amorphous InGaZnO4, Zn atom (bonded to 4 O; 3.88 Å from the defect) at an O vacancy (charge +2; the missing O was bonded to 1 In, 1 Ga and 1 Zn; nearest metals Zn at 2.3 Å, In at 2.6 Å, Ga at 2.7 Å, Zn at 3.2 Å and In at 3.4 Å)
functional: r²SCAN
remark: not checked against measurements; a learned potential made the glass; without the cell's charged background, about 0.2 eV higher per unit of positive charge; with the core hole its sign may differ
Zn 1s binding energy shift in the initial-state approximation, relative to the Zn mean in the pristine film: 0.39 eV
Zn 1s binding energy shift in the initial-state approximation, relative to the same atom without the defect: 0.12 eV

amorphous In-Ga-Zn oxide (In:Ga:Zn = 1:3:6), Zn atom (bonded to 5 O; 3.74 Å from the defect) at interstitial H (charge -1; as a hydroxyl; nearest metals Zn at 2.4 Å, Zn at 2.4 Å, Zn at 2.6 Å, Ga at 2.7 Å and Ga at 2.8 Å)
functional: r²SCAN
remark: not checked against measurements; a learned potential made the glass; metals trap two of the electrons, and in HSE06 such forms are almost never as stable as charge +1; includes a lasting rearrangement of the glass; without the cell's charged background, about 0.2 eV higher per unit of positive charge; with the core hole its sign may differ
Zn 1s binding energy shift in the initial-state approximation, relative to the Zn mean in the pristine film: -0.07 eV
Zn 1s binding energy shift in the initial-state approximation, relative to the same atom without the defect: -0.17 eV

amorphous In-Ga-Zn oxide (In:Ga:Zn = 1:1:4), Zn atom (bonded to 4 O; 3.68 Å from the defect) at interstitial H (charge -1; as H on metal; nearest metals Zn at 1.7 Å, Zn at 1.7 Å, In at 2.8 Å, Ga at 3.0 Å and Zn at 3.4 Å)
functional: r²SCAN
remark: not checked against measurements; a learned potential made the glass; usually not the lowest form at this charge; without the cell's charged background, about 0.2 eV higher per unit of positive charge; with the core hole its sign may differ
Zn 1s binding energy shift in the initial-state approximation, relative to the Zn mean in the pristine film: 0.19 eV
Zn 1s binding energy shift in the initial-state approximation, relative to the same atom without the defect: 0.03 eV

a-GaZnO (Ga:Zn = 1:5), Zn atom (bonded to 4 O; 3.51 Å from the defect) at an O vacancy (charge +2; the missing O was bonded to 1 Ga and 3 Zn; nearest metals Zn at 2.3 Å, Zn at 2.4 Å, Ga at 2.7 Å, Zn at 2.7 Å and Zn at 3.2 Å)
functional: r²SCAN
remark: not checked against measurements; a learned potential made the glass; without the cell's charged background, about 0.2 eV higher per unit of positive charge; with the core hole its sign may differ
Zn 1s binding energy shift in the initial-state approximation, relative to the Zn mean in the pristine film: -0.22 eV
Zn 1s binding energy shift in the initial-state approximation, relative to the same atom without the defect: 0.26 eV

non-crystalline In–Ga–Zn oxide with [In]:[Ga]:[Zn] = 1:1:2, Zn atom (bonded to 4 O; 3.62 Å from the defect) at an O vacancy (charge 0; the missing O was bonded to 2 In and 2 Zn; nearest metals Zn at 1.7 Å, In at 2.0 Å, In at 2.1 Å, Zn at 2.4 Å and In at 3.2 Å)
functional: r²SCAN
remark: not checked against measurements; a learned potential made the glass; with the core hole its sign may differ
Zn 1s binding energy shift in the initial-state approximation, relative to the Zn mean in the pristine film: 0.16 eV
Zn 1s binding energy shift in the initial-state approximation, relative to the same atom without the defect: 0.02 eV

amorphous In-Zn oxide (In:Zn = 1:3), Zn atom (bonded to 3 O and 1 H; to 4 O without the defect; 1.66 Å from the defect) at an O vacancy holding one H (charge +1; as H on metal; the missing O was bonded to 1 In and 3 Zn; nearest metals Zn at 1.7 Å, In at 2.1 Å, Zn at 2.2 Å, Zn at 2.5 Å and Zn at 3.1 Å)
functional: r²SCAN
remark: not checked against measurements; a learned potential made the glass; without the cell's charged background, about 0.2 eV higher per unit of positive charge; with the core hole its sign may differ
Zn 1s binding energy shift in the initial-state approximation, relative to the Zn mean in the pristine film: 0.70 eV
Zn 1s binding energy shift in the initial-state approximation, relative to the same atom without the defect: 0.36 eV

non-crystalline In–Ga–Zn oxide with [In]:[Ga]:[Zn] = 1:4:1, Zn atom (bonded to 4 O; 2.73 Å from the defect) at an O vacancy holding one H (charge +1; as H on metal; the missing O was bonded to 3 Ga; nearest metals Ga at 1.8 Å, Ga at 2.3 Å, Ga at 2.8 Å, Ga at 3.0 Å and Ga at 3.1 Å)
functional: r²SCAN
remark: not checked against measurements; a learned potential made the glass; without the cell's charged background, about 0.2 eV higher per unit of positive charge; with the core hole its sign may differ
Zn 1s binding energy shift in the initial-state approximation, relative to the Zn mean in the pristine film: 0.29 eV
Zn 1s binding energy shift in the initial-state approximation, relative to the same atom without the defect: 0.07 eV

amorphous In-Ga-Zn oxide (In:Ga:Zn = 5:1:3), Zn atom (bonded to 4 O; 2.74 Å from the defect) at an O vacancy (charge 0; the missing O was bonded to 2 In and 2 Zn; nearest metals Zn at 1.7 Å, Zn at 1.8 Å, In at 2.4 Å, In at 2.7 Å and Zn at 2.7 Å)
functional: r²SCAN
remark: not checked against measurements; a learned potential made the glass; with the core hole its sign may differ
Zn 1s binding energy shift in the initial-state approximation, relative to the Zn mean in the pristine film: 0.34 eV
Zn 1s binding energy shift in the initial-state approximation, relative to the same atom without the defect: 0.11 eV